First-principles data

Crystal	Symmetry	System	Theory	Remark	Formation energy [eV per atom]
CdMnSi	#129	-	PBEsol	not the ground state	-0.04
CsMgZn3As3	#25	-	PET-MAD-S 1.6 (machine-learned potential)	-	-0.53
Ni2SiSe4	#227	-	LDA	-	-0.16
BaLa4Y4	#139	-	SevenNet-0 (machine-learned potential)	-	0.08
BaSrInVO6	F-43m	-	HSE06	doubtful: it includes the strain energy of another functional's geometry	-2.51
KTi2F7	#65	-	PBEsol	-	-3.25
NbCu2Al	#194	-	HSE06	doubtful: it includes the strain energy of another functional's geometry	-0.06
Au2HgSiS2Se2	#42	-	r2SCAN	-	-0.21
Sr4PdCuZn2	#174	-	HSE06	doubtful: it includes the strain energy of another functional's geometry	-0.31
RbAuO2	#63	-	MACE-MPA-0 (machine-learned potential)	-	-0.93
BaPbTa2Se6	#123	-	WC	doubtful: it includes the strain energy of another functional's geometry	-0.75
TiPtNi2Si4	#6	-	PBEsol	-	-0.55
Sc2Au2In3	#12	-	r2SCAN	-	-0.55
ScIr2Cd	#225	-	SCAN	-	-0.40
Pd5InSb	#123	-	PET-OMAD-S (machine-learned potential)	-	-0.48
Mo2CrRuN4	P3m1	P3m1 order with 4% unlike pairs	WC	doubtful: it includes the strain energy of another functional's geometry	-0.55
Y2BiTe	#227	-	PBEsol	-	-1.20
TaMoN	#129	-	RPA@r2SCAN	-	-0.83
Ni3Cu3Ga2	#47	-	PET-OMat-S (machine-learned potential)	-	-0.23
Cs2LuScTe4	#166	-	PBEsol	-	-1.28
MgSc2Pb2	#127	-	r2SCAN	-	-0.39
BaTiSn2O6	#99	-	HSE06	doubtful: it includes the strain energy of another functional's geometry	-2.27
MnFe2Co3	C2/m	-	MACE-MPA-0 (machine-learned potential)	-	0.03
C16H28CuN2O2	C2/c	-	vdW-DF	doubtful: it includes the strain energy of another functional's geometry	-0.18